Crystal & Symmetry & System & Functional & Remark & Result \\
\hline
trigonal Rb₂CsAt₃ & P3̄m1 & - & r2SCAN meta-GGA & - & hole mass (harmonic mean over directions) 1.064 m_e \\
Hf3TeSe8 & R-3m & - & rVV10 & - & energy of formation -0.9 eV per atom \\
CdZn3SeTe2S & Pm & - & HSE06 hybrid DFT & - & volume 27 Å³ per atom \\
rhombohedral AgAuCl₆ & R3̄ & -1% biaxial strain in the (0001) plane & r2SCAN meta-GGA & without LO-TO splitting & top optical phonon 309 cm⁻¹ \\
monoclinic ScBi₃S₃Te₃ & Pm & - & r2SCAN+D3(BJ) & - & mean distance from the Sc site to its 6 nearest neighbours 2.719 Å \\
rhombohedral Al₃CoTa₂ & R3̄m & - & DFT-LDA & - & calculated band gap 0.0 eV \\
tetragonal ZrTe & P4/nmm & -2.4% biaxial strain in the (001) plane & HSE06+D3(BJ) & - & mean in-plane stress, positive in tension -6.300 GPa \\
trigonal CuScSSe & P3m1 & on the lattice of LuCuSSe & HSE06 hybrid DFT & - & calculated smallest direct gap 2.365 eV \\
tetragonal Tl₂Te₅ & I4/m & - & DFT (PBEsol) & - & shear modulus (Hill average) 7.49 GPa; Young's modulus (Hill average) 19.89 GPa; elastic constant C11 39.00 GPa; elastic constant C12 6.53 GPa; elastic constant C13 9.63 GPa; elastic constant C33 44.19 GPa \\
orthorhombic GaScMgS₄ & Imma & - & DD-RSH-CAM & - & calculated band gap 1.8 eV \\
monoclinic In₃BN₂P₂ & Pm & - & rSCAN & doubtful: it includes the strain energy of another functional's geometry & energy of formation -0.1 eV per atom \\
orthorhombic Sn₃N₄ & Pnma & - & DFT (PBEsol) & without LO-TO splitting & top optical phonon 717 cm⁻¹ \\